{"compound": "SiMe3(NMe2) adsorbed on bare Ni(111)", "system": "coverage 1.20 per nm², intact", "method": "rev-vdW-DF2", "d_min(N_ads-Ni_surf) [Å]": 2.18}